Computed values

Task: estimate the r2SCAN+rVV10 + harmonic transition-state theory on rescaled r2SCAN geometries and vibrations result for interstitial nitrogen (N_i) diffusion in Pd2Si in P-62m, #189 (NH3/H2 atmosphere with 1 bar of each gas, along the fastest direction [001], extrapolated from the dilute regime assuming no compound forms) (remark: not checked against measurements; one saddle of the network is mostly a move of host atoms, with an assumed prefactor).
Answer: common logarithm of the permeability coefficient in atoms per metre per second at 100 °C -26.2, common logarithm of the permeability coefficient in atoms per metre per second at 400 °C -4.1 and common logarithm of the permeability coefficient in atoms per metre per second at 800 °C 6.3

Task: estimate the r2SCAN with HSE06 band edges result for interstitial Mo in 4H-SiC in P63mc (remark: a lower state may be missing; less sure for a partly filled d or f shell; the host's gap may be too narrow).
Answer: (+2/+1) defect level above the top of the valence band 1.03 eV, (+2/+1) defect level below the bottom of the conduction band 2.10 eV, (+1/0) defect level above the top of the valence band 1.98 eV and (+1/0) defect level below the bottom of the conduction band 1.16 eV

Q: What does LC-ωPBE-D3(BJ)/SMD//B3LYP-D4 with no outer waters and a literature proton hydration energy give for the reaction [CeO(H2O)6]²⁺ ⇌ [Ce(OH)3(H2O)4]⁺ + H⁺ in aqueous solution (remark: the same calculation in ωB97M-V/SMD missed its lab check; the method's mean absolute error on like measurements is 4.1 log units)?
A: The pK_a at 25 °C is 11.6.

Q: What does DFT-r2SCAN give for the (43-74) twin boundary in hcp Ru (remark: not checked against measurements; a lower structure may exist; may depend on the cell's size)?
A: The Griffith work of fracture to the crystal's plain, relaxed surfaces is 5.03 J/m².

Q: What does DFT-HSE06 give for an N dangling bond (backed by three Ga) with O in place of the N near the interface of Al2O3 on Al0.25Ga0.75N(0001) (1.2 Å deep in Al0.25Ga0.75N, interface 2, N-face (000-1) Al0.25Ga0.75N/Al2O3) (remark: one site in one model; shallow levels aren't counted)?
A: The defect charge q stable over the whole Al0.25Ga0.75N bandgap is 0.00 e.

Q: What does ωB97M-V/C-PCM//B3LYP-D4 give for Si-O bond breaking on silicon (modeled by the cluster SiH(SiH3)2-OH) by an aqueous H3PO4 etchant (3 extra explicit H2O, [etchant] = 1 M, associative alternative to the lowest pathway found) (remark: this method missed its lab check; rough, as a constrained structure stands in for a saddle)?
A: The Gibbs free energy of activation ΔG‡ at 25 °C for the greatest climb from the reactants or any previously reached minimum is 61.0 kJ mol⁻¹.

Q: What does PBEsol on rescaled r2SCAN geometries give for a freestanding 1.24 nm thick membrane with (111) surface orientation, made of NiSi2 in Fm-3m, #225 (12 atomic layers, Si termination top and bottom, bulk-truncated d_12(Si–Ni) = 0.78 Å, ordered F adatoms (8 nm⁻²) on the top face only) (remark: not checked against measurements)?
A: The surface binding energy per adsorbed F atom with respect to ½ F2 (negative if favourable, not ZPE-corrected) is -3.99 eV.

Task: estimate the r2SCAN+rVV10 result for the etch step (*O)3SiF + HF(g) → (*O)2SiF2 + *OH (HF breaking the Si-O back bond, with a neighbouring group of the surface as the proton's relay) on amorphous SiO2 with an OH coverage of 4.1 nm⁻² (four-coordinate silicon site, initial bond distances 1.58 Å to fluorine and 1.60, 1.61 and 1.63 Å to oxygen, 1.45 nm² cell) (remark: not checked against measurements; one patch of a glass that a learned potential made; one site of one small amorphous model; the reference surface relaxed to a lower form; the surface is metastable, as it has a lower form).
Answer: adsorption energy E_ads prior to reaction, with negative values for exothermic adsorption -0.65 eV and ΔE from the separated reactants to the product -1.40 eV

Task: estimate the r2SCAN molecular dynamics result for one impact of a neutral 15 eV Ar atom on p(2×2)-reconstructed clean Si(100) with buckled dimers (incident along the normal, aimed at a point 0.1 Å from the middle of the widest gap between the top atoms, on a line that passes 2.00 Å from Si 1.4 Å below the top and 0.10 Å from Si 2.7 Å below the top, slab at 0 K, depths below the host's highest atom, negative above it) (remark: one trajectory, not a mean).
Answer: depth coordinate of the projectile at time 1.3 fs -2.19 Å, depth coordinate of the projectile at time 8.9 fs -1.54 Å, depth coordinate of the projectile at time 16.6 fs -0.89 Å, depth coordinate of the projectile at time 24.4 fs -0.24 Å, depth coordinate of the projectile at time 32.8 fs 0.40 Å and depth coordinate of the projectile at time 46.5 fs 1.14 Å

Task: estimate the DD-PBE0 result for self-trapped holes (a peroxide at charge +2) in amorphous InGaZnO4 (Fermi level at the conduction band minimum, against the perfect film) (remark: a learned potential made the glass; not checked against measurements, and a related check on crystals missed).
Answer: standard deviation over sites at the top of the valence band of the formation energy (charge +2) 0.34 eV

Task: estimate the r2SCAN + spin-orbit coupling + Boltzmann transport with a constant mean free path result for LaPd3S4 in Pm-3n, #223 (after r2SCAN structural relaxation) (remark: not checked against measurements).
Answer: transverse ordinary magnetoresistance Δρ/ρ_0 (three-axis mean, B × mean free path = 100 T·nm) 2.5 %, transverse ordinary magnetoresistance Δρ/ρ_0 (three-axis mean, B × mean free path = 1000 T·nm) 69 %, longitudinal orbital magnetoresistance Δρ/ρ at Bℓ = 100 T nm, averaged over three axes 1.2 % and longitudinal orbital magnetoresistance Δρ/ρ at Bℓ = 1000 T nm, averaged over three axes 16 %

Task: estimate the binary-encounter-Bethe (BEB) theory on Hartree-Fock orbitals with an ωB97M-V threshold result for gaseous NbF2Cl (name: chlorodifluoroniobium) (remark: not checked against measurements; Hartree-Fock's electronic state may differ from DFT's).
Answer: σ_ion (total, electron impact, 70 eV) 8.72 Å², σ_ion (total, electron impact, 100 eV) 8.82 Å², σ_ion (total, electron impact, 200 eV) 7.47 Å², σ_ion (total, electron impact, 500 eV) 4.65 Å² and σ_ion (total, electron impact, 1000 eV) 2.89 Å²